DFT results

At the hybrid DFT (HSE06) level, CoAl₂SO₈ (Cmmm, No. 65) shows a volume of 8.3 Å³ per atom.
At the r²SCAN+D3(BJ) level, C₁₂H₁₆Cl₂AuN₄O₂ (P-1, No. 2) (-0.8% biaxial strain in the (001) plane) shows a lattice constant a of 3.767 Å, a lattice constant b of 7.854 Å, a lattice constant c of 12.51 Å, a density of 2.343 g/cm³, a mean distance to the nearest neighbour of 1.243 Å and a shortest distance from Cl to its first shell of neighbours of 2.518 Å.
According to DFT-PBEsol, WNi4Al (F-43m) (on the lattice of WMn4Al) has a density of states within about 0.2 eV of the Fermi level of 1.074 states/eV per atom, a spin polarisation near the Fermi level of -1.08 %, a shear modulus (Hill average) of 93.47 GPa, a Young's modulus (Hill average) of 247.1 GPa, an elastic constant C11 of 325.5 GPa and an elastic constant C12 of 183.8 GPa.
At the PET-OMat-S (machine-learned potential) level, intermetallic ZrIrCuAl (P-43m, No. 215) shows a formation energy of -0.61 eV per atom.
According to DFT (r2SCAN), RbPaF6 (Cmme) (at 7.5 GPa) (remark: doubtful) has a hole mass (harmonic mean over directions) of 5.444 m_e.
According to DFT (r2SCAN), strontium nickel oxide (SrNiO₂) (Cmcm, No. 63) (on the lattice of SrZnO2) has a mean distance to the nearest neighbour of 2.094 Å and a mean distance from the Ni site to its 4 nearest neighbours of 1.955 Å.
According to OFR2, KTlCdSnSe₄ (I222, No. 23) has a formation energy of -0.71 eV per atom.
According to RPA@r²SCAN, yttrium gallium iodide (YGaI) (P-3m1, No. 164) has a formation energy of -1.29 eV per atom.
At the DFT (r2SCAN) level, intermetallic CoNiMn₂ (P-6m2, No. 187) (remark: doubtful: the run may have ended in a false, metastable or unconverged electronic or spin state) shows a volume of 10.2 Å³ per atom.
At the r²SCAN+D3(BJ) level, Te₂Se (P6₃mc, No. 186) shows a hole mass (harmonic mean over directions) of 0.287 m_e.
According to SevenNet-0 (machine-learned potential), intermetallic Mg₃VNi₄ (R-3m, No. 166) has a lowest optical phonon at the zone centre (negative if imaginary) of 83.76 cm⁻¹.
At the DFT (LDA) level, Co2FePd (P4/nmm) (remark: doubtful) shows a magnetocrystalline anisotropy (positive for an easy axis) of -0.064 meV/atom and a magnetocrystalline anisotropy per volume (positive for an easy axis) of -0.891 MJ/m³.